Simulation summary

When chalcopyrite-type LiN2P is calculated with derived from r2SCAN and from AFQMC on cohesion (with the RPA's size correction), the cohesive energy by AFQMC per volume is 0.5 eV/Å³.
When wurtzite BeO in P63mc is calculated with derived from r2SCAN and from AFQMC on cohesion (with the RPA's size correction), the cohesive energy by AFQMC per volume is 0.903 eV/Å³.
When CuAl2PN4 in I-42m is calculated with derived from r2SCAN and from AFQMC on cohesion (with the RPA's size correction), the cohesive energy by AFQMC per volume is 0.525 eV/Å³.
When BeMoN2 in P63mc is calculated with derived from r2SCAN and from AFQMC on cohesion (with the RPA's size correction), the cohesive energy by AFQMC per volume is 0.667 eV/Å³.
When BeCN2 in Cmc21 is calculated with derived from r2SCAN and from AFQMC on cohesion (with the RPA's size correction), the cohesive energy by AFQMC per volume is 0.762 eV/Å³.